Calculated properties

[r2SCAN+SOC] BaRh2O6 (space group P-31m, no. 162), keeping the CaRh2O6 lattice: electronic density of states near the Fermi level (within about 0.2 eV) = 0.483 states/eV per atom
[HSE06] AuPdSn (space group F-43m, no. 216): electronic density of states near the Fermi level (within about 0.2 eV) = 0.374 states/eV per atom, average Fermi velocity = 11.76 10⁵ m/s
[MS-PBEl] HfZnNiAl (space group F-43m): electronic density of states near the Fermi level (within about 0.2 eV) = 0.358 states/eV per atom, average Fermi velocity = 6.292 10⁵ m/s
[HISS] NbPd2Al (space group P4/mmm, no. 123), P = 8 GPa: electronic density of states near the Fermi level (within about 0.2 eV) = 0.426 states/eV per atom, average Fermi velocity = 6.167 10⁵ m/s
[PBEsol] Zr5Ru3 (space group P4/mmm, no. 123), ε_[110] = -2.25%, uniaxial: electronic density of states near the Fermi level (within about 0.2 eV) = 0.696 states/eV per atom, total energy per atom referenced to zero strain = 4.593 meV/atom, σ (uniaxial, tension positive) = -3.589 GPa
[r2SCAN+D3(BJ)-ATM] Sc4Au3Cd (space group R-3m, no. 166), P = 3 GPa: electronic density of states near the Fermi level (within about 0.2 eV) = 0.706 states/eV per atom
[TPSS] Ir2RhAl3 (space group Cmmm, no. 65), under biaxial strain of +2% in the (001) plane, other dimensions fixed: electronic density of states near the Fermi level (within about 0.2 eV) = 0.373 states/eV per atom
[SCAN+rVV10] Hf2VMo2 (space group R-3m, no. 166): electronic density of states near the Fermi level (within about 0.2 eV) = 1.027 states/eV per atom
[r2SCAN] Hf2ZnN (space group R-3m, no. 166), -2.4% isotropic strain within the (0001) plane: electronic density of states near the Fermi level (within about 0.2 eV) = 0.372 states/eV per atom, average Fermi velocity = 4.970 10⁵ m/s, total energy per atom referenced to zero strain = 17.28 meV/atom, ⟨σ∥⟩ (tension positive) = -7.550 GPa
[HSEsol] TaNb (space group Cmme, no. 67): electronic density of states near the Fermi level (within about 0.2 eV) = 1.138 states/eV per atom, average Fermi velocity = 4.998 10⁵ m/s
[PBEsol] Ba2CuAuO4 (space group P4/mmm, no. 123) (remark: doubtful): electronic density of states near the Fermi level (within about 0.2 eV) = 0.636 states/eV per atom
[r2SCAN] Y3CuAl5 (space group P-62m): electronic density of states near the Fermi level (within about 0.2 eV) = 0.388 states/eV per atom
[SCAN+rVV10] Ta5Ru3 (space group Cmmm, no. 65): electronic density of states near the Fermi level (within about 0.2 eV) = 0.553 states/eV per atom
[LDA] Zr3WSi2 (space group Fmm2, no. 42): electronic density of states near the Fermi level (within about 0.2 eV) = 0.617 states/eV per atom
[r2SCAN] BaInAlGe2 (space group P3m1, no. 156): electronic density of states near the Fermi level (within about 0.2 eV) = 0.076 states/eV per atom
[MS-PBEl] La2Sc2Sn2N (space group I4/mmm, no. 139): electronic density of states near the Fermi level (within about 0.2 eV) = 0.793 states/eV per atom